Calculated properties

Formula & Space group & Case & Theory & Remark & Result \\
\hline
adlayer of Me-amd on Sc/Si-terminated ScSi(010) (axes c < a < b) & - & 1.6 nm² cell, Me-amd: N,N'-dimethylacetamidinate & rev-vdW-DF2 & a forced packing, past saturation; the program warned about an electronic state; may be far too high, as forms that rebuild the surface were set aside & work function (5.0 per nm²) 2.88 eV; mean Bader charge per adsorbate (5.0 per nm²) -0.72 e \\
amorphous SiO2 with 4.1×10¹⁴ OH/cm² & - & reaction Ru(tmm)(CO)3 → Ru(tmm)(CO)2* + CO (Ru(tmm)(CO)3 = tricarbonyl(trimethylenemethane)ruthenium) at a full inhibitor layer of benzotriazole (bound by benzotriazole + OH* → C6H4N3* + H2O; 2.1 per nm²), surface cell area 1.45 nm², p = 10 Pa & transition-state theory on rev-vdW-DF2//r2SCAN+rVV10 & not checked against measurements; an unconfirmed saddle; one patch of a glass that a learned potential made; the slab has a lower form; with estimated vibrations & log10 of the rate constant of the reaction from the adsorbed state in s⁻¹ (250 °C) -9.3 \\
amorphous In-Ga-Zn oxide (In:Ga:Zn = 1:1:2) & - & O atom (bonded to 1 Ga and 3 Zn; 3.00 Å from the defect) at interstitial H (charge -1; as a hydroxyl; nearest metals Zn at 2.5 Å, In at 2.6 Å, Zn at 2.6 Å, Zn at 2.9 Å and Zn at 3.0 Å) & HSE06 on r2SCAN geometries & such values missed their lab check; a learned potential made the glass; it may ionize in a larger cell; metals trap two of the electrons, and in HSE06 such forms are almost never as stable as charge +1; includes a lasting rearrangement of the glass & quadrupole coupling C_Q of ¹⁷O -1.03 MHz \\
one N atom replacing one O atom in amorphous In-Ga oxide (In:Ga atomic ratio 3:1) & - & fourfold O site in the pristine host with Ga at 1.85 Å and In at 2.17, 2.31 and 2.32 Å, E_F = E_C, ½N2 and ½O2 as references & HSE06 (relaxed in HSE06) & a learned potential made the glass; not checked against measurements, and a related check on crystals missed; one site in one model & formation energy (charge -1) 3.77 eV \\
amorphous Ga-Zn-O with Ga:Zn = 2:1 & - & O atom (bonded to 3 Ga at 1.85 to 1.97 Å), pristine, quenched model 2 & DFT-r2SCAN & such values missed their lab check; a learned potential made the glass & quadrupole coupling C_Q of ¹⁷O 5.13 MHz; field-gradient asymmetry η 0.55 \\
elementary step Al(Me-AMD)Cl* → Al(Me-AMD)* + Cl* over the Al–Sc-terminated (111) surface of Al3Sc & - & Me-amd: N,N'-dimethylacetamidinate & harmonic transition-state theory on RPBE//rev-vdW-DF2 & - & log10 of the forward rate constant in s⁻¹ (200 °C) 8.0; log10 of the forward rate constant in s⁻¹ (300 °C) 8.7; log10 of the forward rate constant in s⁻¹ (400 °C) 9.2; log10 of the backward rate constant in s⁻¹ (300 °C, per site at unit coverages) 13.1 \\
the reaction Ti(CH3NCH2)* → Ti* + CH3NCH2* on Si-terminated C49-TiSi2(021) (axes a < c < b) & - & - & rev-vdW-DF2 & this method puts whole depositions too far uphill & reaction energy (each species adsorbed separately) 0.40 eV \\
amorphous InGaZnO4 of low density (4.75 g/cm³) & - & In atom (with a share of the trapped electrons; neighbours O at 2.14, 2.18, 2.19 and 2.19 Å; nearest metal Ga at 2.64 Å; 2.55 Å from the defect) at an O vacancy holding one H (charge -1; as H on metal; the missing O was bonded to 1 In, 1 Ga and 2 Zn; nearest metals Zn at 1.7 Å, Ga at 2.0 Å, Zn at 2.3 Å, In at 2.5 Å and Zn at 3.2 Å) & DFT-r2SCAN & not checked against measurements; a learned potential made the glass; it may ionize in a larger cell; metals trap two of the electrons, and in HSE06 such forms are almost never as stable as charge +1; without the cell's charged background, about 0.2 eV higher per unit of positive charge; with the core hole its sign may differ & initial-state In 1s binding-energy shift (relative to its element's mean in the defect-free film) -0.24 eV; initial-state In 1s binding-energy shift (relative to the same atom without the defect) -0.36 eV \\
F_Al defect 2.2 Å beneath the Al/Ir-terminated (110) surface of IrAl & - & - & rev-vdW-DF2 & metastable, as the impurity lies over 1 eV lower away from the site & height of F above the clean surface's top atoms -1.79 Å; displacement of F from the lattice site 0.45 Å; distance from F to the nearest Ir 2.13 Å; Bader charge of F -0.63 e; largest displacement of a host atom 0.17 Å \\
non-crystalline In–Ga–Zn oxide with [In]:[Ga]:[Zn] = 1:3:2 & - & H that isn't a hydroxyl's at an O vacancy holding one H (charge 0; with one electron trapped on metals) & HSE06 on r2SCAN geometries & not checked against measurements; a learned potential made the glass; such forms are almost never the stable ones; some sites may ionize in a larger cell & isotropic ¹H hyperfine coupling (mean over 18 sites) 71 MHz; isotropic ¹H hyperfine coupling (lowest of 18 sites) 1 MHz; isotropic ¹H hyperfine coupling (highest of 18 sites) 220 MHz; scatter (1σ) of the isotropic ¹H hyperfine coupling (over 18 sites) 69 MHz; isotropic ¹H hyperfine coupling (mean over the 3 sites where it's bonded to 1 Ga) 49 MHz; isotropic ¹H hyperfine coupling (mean over the 5 sites where it's bonded to 2 Ga) 44 MHz \\
a single Mn adatom on monolayer MoS2 & - & unreacted with the surface & rev-vdW-DF2 & the same calculation in r2SCAN+rVV10 missed its lab check & binding energy against the free atom (positive if bound) 0.98 eV \\
gas-phase dissociative electron attachment e⁻ + Ta(O)Me → TaO + CH3⁻ & - & - & ωB97M-V//ωB97X-D3(BJ) & not checked against measurements; spin-contaminated & thermochemical threshold energy at 0 K 2.55 eV \\
single antimony atom adsorbed on a suspended InSe monolayer & - & - & DFT-HSE06 & lacks dispersion, which matters here; not checked against measurements & binding energy of the free neutral atom to the sheet (positive if bound) 0.05 eV \\
monoclinic HfO2 (P21/c) alloyed with Ti at 6.25% of the metal sites & - & +1% biaxial strain relative to the polar phase's (001) plane, lowest-energy orientation for this phase, one Hf30Ti2O64 SQS cell & DFT-r2SCAN & not checked against measurements & calculated band gap (counting any defect levels) 3.4 eV \\
CH3N(CH2)CH3 on Ni(111) & - & - & rev-vdW-DF2 & this method missed its lab check & formation energy (against CH4(g), NH3(g) and H2(g)) 2.00 eV \\
initially clean InP(110) after adsorption of 2.7 Cl atoms per nm² & - & reaction 1/2 Cl2(g) → Cl(surface), 1.47 nm² surface cell & HSE06//r2SCAN+rVV10 & r2SCAN+rVV10 missed its lab check on metals; a rebuilt layer, which a real surface needn't reach & mean reaction energy (from zero up to this coverage) -1.63 eV; mean reaction energy (from 1.4 per nm² up to this coverage) -1.78 eV \\
second transition state in the aqueous cleavage of the Ge-H bond of Ge(GeH3)2F-H (a cluster model of germanium) by HF & - & 3 further explicit waters, etchant at 1 mol/L, associative path; at this point: Ge-H breaks and H transfer & B3LYP-D4/C-PCM & - & Ge-H distance (bond to the leaving group) 1.884 Å; magnitude of the imaginary frequency 1037 cm-1 \\
Pt(MeCp)Me3 adsorbed on fluorinated monoclinic HfO2(-111), with 18.3 F per nm² & - & molecular adsorption, coverage 0.76 nm⁻² & rev-vdW-DF2//r2SCAN+rVV10 & not checked against measurements; the surface is metastable, as it has a lower form; a bond of the surface opens & adsorption energy (negative if bound) -0.56 eV \\
hydrogenated amorphous silicon, with 10% H (modelled as H12Si108) & - & one Ar atom, at one cell's bottleneck, in a ring of 12 Si atoms, centred 2.18 Å from the nearest atom of the undisturbed glass, closest contact Ar to Si 2.61 Å, at the transition state & r2SCAN+rVV10 & a learned potential made the glass & Bader charge of Ar -0.17 e; largest displacement of an atom of the glass 0.62 Å; strain energy of the glass 1.51 eV \\
an isolated pair of neutral Cr and Rb atoms & - & lowest electronic state found, relative to the separate atoms & scalar-relativistic MP2 & not checked against measurements & interaction energy (0.35 Å apart) 4174.6 eV; interaction energy (0.4 Å apart) 2852.0 eV; interaction energy (0.45 Å apart) 2021.3 eV; interaction energy (0.5 Å apart) 1483.6 eV; interaction energy (0.6 Å apart) 851.9 eV; interaction energy (0.7 Å apart) 510.9 eV \\
Mo & Im-3m & Mo vacancy at the top of the slip by 1/2[1-11] on (110) & PBEsol on r2SCAN geometries & not checked against measurements & segregation energy (on the site nearest the fault plane, negative if bound) -0.672 eV \\
the product complex of the gas-phase ligand exchange MoCl4 + AlI3 → MoCl3I + AlClI2 & - & triplet & ωB97X-D3(BJ) & - & entropy at 298 K and 1 bar relative to the separated reactants -168.6 J/(mol K); Cl-Al distance (additional bond between the two reactants) 2.29 Å; Cl-Al Mayer bond order (additional bond between the two reactants) 0.61; total Hirshfeld charge on the first reactant's atoms 0.04 e; net spin population on the first reactant's atoms 1.91 \\
Co_5 on clean ZrN(100) & - & lowest in energy among the flat-lying isomers & r2SCAN+rVV10 & the flat form isn't level & shortest Co-Co distance within the cluster 2.24 Å; shortest distance to a surface N atom 1.89 Å; net Bader charge on the cluster -0.90 e; net Hirshfeld spin moment on the cluster 8.3 μB; adhesion energy against the free cluster frozen in this shape (positive if bound) 9.52 eV \\
β-Ga2O3 & C2/m, #12 & Ni_Ga, Ga site type: 6 × O at mean 2.00 Å, spin polarization 0 μB at q = +1 and 1 μB at q = 0 & DFT-HSE06 & such energies were too low in their lab check & vertical emission energy if radiative (electron capture at charge +1) 2.14 eV; vertical photoionization energy (electron release from charge 0) 4.17 eV \\
the aqueous cleavage of the Si-N bond of Si(NHSiH3)(NH2)2-NH2 (a cluster model of silicon nitride) by H3PO4 & - & 3 further explicit waters, etchant at 1 mol/L, associative path & r2SCAN-D4/SMD//B3LYP-D4 & this method missed its lab check; in ωB97M-V/SMD it lies below a neighboring minimum, so is no barrier from that side & Gibbs energy of the second transition state relative to the separated reactants (2 H transfers, 25 °C) -34.2 kJ/mol \\
cubic BAs & F-43m & Ge on As's site, in the growth that favours it most, with chemical potentials relative to the elements of -0.18 eV for Ge and 0 eV for As & r2SCAN with HSE06 band edges + a hydrogenic model with r2SCAN's band mass & not checked against measurements & formation energy with Fermi level at valence band top (charge 0) 1.69 eV \\
wurtzite AlN & P63mc & O on N's site next to a vacancy of N, charge -1, spin 1/2, about Cs symmetry, nucleus: Al with 4 N at 1.86 to 1.90 Å, 5.2 Å from the atom with the most spin, mean of 2 alike & DFT-HSE06 & - & net spin on the atom (in its Voronoi cell) 0.009 electrons; net s spin on the atom (in its PAW sphere) 0.003 electrons; net p spin on the atom (in its PAW sphere) 0.003 electrons; net d spin on the atom (in its PAW sphere) 0.001 electrons \\
substitutional S at a site 4.3 Å below the Rh(111) surface & - & - & RPBE on rescaled rev-vdW-DF2 geometries & the same calculation in rev-vdW-DF2 missed its lab check on pure metals & substitution energy (S taken from gaseous H2S minus H2, Rh returned to solid Rh) 1.54 eV \\
Sb_5 on clean GaN(10-10) & - & lowest in energy among the flat-lying isomers & r2SCAN+rVV10 & - & shortest Sb-Sb distance within the cluster 3.02 Å; shortest distance to a surface N atom 2.16 Å; net Bader charge on the cluster 1.54 e; net Hirshfeld spin moment on the cluster 0.7 μB; adhesion energy against the free cluster frozen in this shape (positive if bound) 12.15 eV \\
beta-Si3N4 & - & Ag_Si, lowest-energy configuration for each charge state & DFT-r2SCAN & the supercell may bias an open shell's anisotropy; not checked against measurements & lowest principal value of the elastic dipole (positive if it expands the crystal) (charge -1, Fermi level at the valence band top) 13.7 eV; middle principal value of the elastic dipole (positive if it expands the crystal) (charge -1, Fermi level at the valence band top) 21.2 eV; highest principal value of the elastic dipole (positive if it expands the crystal) (charge -1, Fermi level at the valence band top) 28.0 eV \\
gaseous Ti(OtBu)3 & - & name: tris(tert-butoxo)titanium & ωB97M-V//ωB97X-D3(BJ) & - & change in the cation's energy on relaxing from the neutral's geometry -0.41 eV; change in the anion's energy on relaxing from the neutral's geometry -0.10 eV \\
single molybdenum adatom on tungsten (110) subjected to 1.5% in-plane biaxial compression & - & - & DFT-PBEsol & not checked against measurements & hopping diffusion barrier in the easiest direction 0.799 eV \\